{"compound": "Sr2ScRuO6 (strontium scandium ruthenium oxide)", "space_group": "R-3", "system": "neutral ruthenium-on-strontium antisite (Ru_Sr), supercell of 30 atoms", "method": "r2SCAN+D3(BJ)", "remark": "not the ground state", "computed widest gap near the Fermi level [eV]": 0.211, "computed gap between filled and empty levels [eV]": 0.000}
{"compound": "LaRh2Si2 (lanthanum rhodium silicide)", "space_group": "I4/mmm", "method": "DFT (PBEsol)", "volume [Å³/atom]": 17.2}
{"compound": "TiS2 (titanium sulfide)", "space_group": "I4_1/amd", "system": "rhenium replacing titanium (Re_Ti), 1 out of 8", "method": "AM05", "remark": "doubtful", "net spin moment of the cell [μB]": 0.199, "largest spin moment on one atom [μB]": 0.119}
{"compound": "Ti-Ta-Nb compound TiTa2Nb5", "space_group": "I4/mmm", "system": "neutral niobium-on-titanium antisite (Nb_Ti), supercell of 32 atoms", "method": "r2SCAN+rVV10+SOC", "density of states within about 0.4 eV of the Fermi level [states/eV per atom]": 1.428}
{"compound": "In3Al3SeSTe4", "space_group": "Cm", "method": "HSE06+D3", "mean distance from S to its 3 nearest neighbours [Å]": 2.452, "mean distance from Se to its 3 nearest neighbours [Å]": 2.558}
{"compound": "Rb2PoBr6", "space_group": "Fm-3m", "system": "(111) face, thickness t = 12.5 Å", "method": "DFT (PBEsol)", "surface energy [J/m2]": 0.05}
{"compound": "KInCl3", "space_group": "R3", "method": "DFT (PBEsol)", "elastic constant C13 [GPa]": 15.55, "elastic constant C33 [GPa]": 18.76, "elastic constant C44 [GPa]": 8.98, "Poisson's ratio (Hill average)": 0.356}
{"compound": "Ta-Cr-Mn compound Ta2CrMn3", "space_group": "R-3m", "system": "tungsten replacing tantalum (W_Ta), 1 out of 8", "method": "PBEsol+DMFT", "largest lasting moment of a d shell in the paramagnet [μB]": 0.883, "largest instantaneous moment of a d shell [μB]": 2.202}
{"compound": "Y4SiSe3", "space_group": "I4/mmm", "system": "neutral selenium monovacancy (V_Se) (site 2 of 2), relative to the pure elements, supercell of 32 atoms", "method": "AM05", "remark": "doubtful: it includes the strain energy of another functional's geometry", "defect formation energy [eV]": 4.24}
{"compound": "MgZn2SSe2", "space_group": "I-4m2", "system": "antimony replacing selenium (Sb_Se), 1 out of 10", "method": "DFT (PBEsol)", "net spin moment of the cell [μB]": 1, "largest spin moment on one atom [μB]": 0.261}
{"compound": "Ni3Ga7", "space_group": "Im-3m", "system": "neutral Ni interstitial, 40-atom cell, Ga-rich", "method": "r2SCAN+rVV10", "defect formation energy [eV]": 1.53}
{"compound": "Cr4ZnGaS8", "space_group": "I-4m2", "system": "neutral Zn-on-S antisite (next to 3 Cr and 1 Zn), 28-atom cell", "method": "DFT (PBEsol)", "density of states within about 0.4 eV of the Fermi level [states/eV per atom]": 0.369, "spin polarisation near the Fermi level [%]": -30.90, "net spin moment of the cell [μB]": 22.01, "largest spin moment on one atom [μB]": 2.619}
{"compound": "Sr-Ca compound Sr3Ca5", "space_group": "R-3m", "system": "(11-20) face, thickness t = 6.0 Å", "method": "DFT (PBEsol)", "remark": "doubtful", "density of states within about 0.2 eV of the Fermi level [states/eV per atom]": 1.762}
{"compound": "Mg-Nb-Rh compound Mg4NbRh5", "space_group": "P4/mmm", "method": "r2SCAN+D3(BJ)", "density of states within about 0.2 eV of the Fermi level [states/eV per atom]": 0.451}
{"compound": "ScZn2", "space_group": "P-62m", "method": "DFT (PBEsol)", "density of states within about 0.4 eV of the Fermi level [states/eV per atom]": 0.540}
{"compound": "VRu2Si (vanadium ruthenium silicide)", "space_group": "P4/mmm", "method": "r2SCAN+rVV10", "remark": "doubtful", "density of states within about 0.4 eV of the Fermi level [states/eV per atom]": 0.627, "spin polarisation near the Fermi level [%]": 82.43}